{"compound": "Zr2Fe2Rh2GaAl", "space_group": "P-4m2, No. 115", "method": "r2SCAN", "volume [Å³/atom]": 15.3}
{"compound": "CaMg30FeO32", "space_group": "P4/mmm, No. 123", "method": "r2SCAN+U", "field gradient Vzz (Ca) [×10²¹ V/m²]": 0.35, "field gradient's asymmetry (Ca)": 0.00, "quadrupole coupling size (Ca) [MHz]": 0.346, "highest NQR line (Ca) [MHz]": 0.074, "field gradient Vzz (Fe) [×10²¹ V/m²]": 12.9, "field gradient's asymmetry (Fe)": 0.00}
{"compound": "Au2InAl3", "space_group": "P-4m2", "method": "r2SCAN", "shear modulus [GPa]": 36.5, "Young's modulus [GPa]": 98.4, "Poisson ratio": 0.35, "density [g/cm³]": 8.41, "hydrostatic bulk modulus [GPa]": 107, "universal anisotropy index": 0.28}
{"compound": "TbBiNi2O6", "space_group": "R3, No. 146", "method": "r2SCAN+U", "net moment without 4f moments [μB per formula unit]": 0.00}
{"compound": "La4AmN5", "space_group": "I4, No. 79", "method": "r2SCAN", "energy of formation [eV/atom]": -1.45}
{"compound": "Mg2Pt3Ga2", "space_group": "R-3m", "method": "r2SCAN", "colour CIELAB (L*)": 82, "colour CIELAB (a*)": -1, "colour CIELAB (b*)": 9, "colour CIELAB (C*)": 9}
{"compound": "Mg4SnS6", "space_group": "Cc, No. 9", "method": "r2SCAN+SOC", "valence spin splitting [meV]": 4, "conduction spin splitting [meV]": 0.00, "conduction spin splitting coefficient α [eV Å]": 0.07}
{"compound": "LaCu2As2", "space_group": "P4/nmm", "method": "r2SCAN", "reflectance (450 nm) [%]": 54, "reflectance (550 nm) [%]": 51, "reflectance (633 nm) [%]": 50, "reflectance (650 nm) [%]": 50}
{"compound": "Y2Cu4AlGe3", "space_group": "P-4m2, No. 115", "method": "r2SCAN", "volume [Å³/atom]": 16.6}
{"compound": "La4Cu3Au", "space_group": "Pmm2", "method": "r2SCAN", "states at the Fermi level per eV per atom of its element (La 5d)": 1.04, "states at the Fermi level per eV per atom of its element (La 4f)": 0.11, "states at the Fermi level per eV per atom of its element (Cu 3d)": 0.066, "states at the Fermi level per eV per atom of its element (Au 5d)": 0.057}
{"compound": "Ba3ScTi2O8", "space_group": "P-3m1, No. 164", "method": "r2SCAN+U", "site moments (Sc) [μB]": 0.15, "site moments (Ti) [μB]": 0.23}
{"compound": "ZrPd4Au4", "space_group": "I4/mmm, No. 139", "method": "r2SCAN", "nearest neighbours (Zr–Pd) [Å]": 2.79, "nearest neighbours (Pd–Au) [Å]": 2.82}
{"compound": "La8Ru2C", "space_group": "C2/m", "method": "r2SCAN", "resistivity times mean free path along worst axis [×10⁻¹⁶ Ω m²]": 43.3, "spin polarisation of current [%]": -13}
{"compound": "SrCuZnAl", "space_group": "R3m, No. 160", "method": "r2SCAN", "energy of formation [eV/atom]": -0.27}
{"compound": "Ca2Mg6Sn3", "space_group": "P-62m", "method": "r2SCAN", "field gradient Vzz (Ca) [×10²¹ V/m²]": -0.31, "field gradient's asymmetry (Ca)": 0.00, "quadrupole coupling size (Ca) [MHz]": 0.310, "highest NQR line (Ca) [MHz]": 0.066, "field gradient Vzz (Sn) [×10²¹ V/m²]": 6.35, "field gradient's asymmetry (Sn)": 0.59}
{"compound": "Y2P", "space_group": "Pnma, No. 62", "method": "r2SCAN", "states at the Fermi level per eV per atom of its element (Y 4d)": 0.68, "states at the Fermi level per eV per atom of its element (P 3p)": 0.076}